Compound	Symmetry	Case	Method	Remark	Energy relative to the ordered Cc structure [meV/atom]
monoclinic Hg₃SeTe₂	Cm, #8	Imm2-ordered	SCAN+rVV10	doubtful: it includes the strain energy of another functional's geometry	0.534